Simulation summary

We ran rev-vdW-DF2 on the H-transfer step from adsorbed CH3C(CH3)N to the Mo(110) surface, CH3C(CH3)N* → CH3C(CH2)N* + H* (remark: this method missed its lab check) and found that its Ea from the adsorbed reactant is 0.54 eV.
When NH3* → NH2* + H* on Ru(0001) precovered with 11.8 O/nm² (supercell area of 1.02 nm²) is calculated with rev-vdW-DF2 (remark: this method missed its lab check on clean surfaces' barriers), the Ea from the adsorbed reactant is 1.94 eV, the activation energy of the reverse reaction from the separately adsorbed products is 0.62 eV and the difference in gas-referenced transition-state energy between the covered and clean surfaces (covered − clean) is 0.26 eV.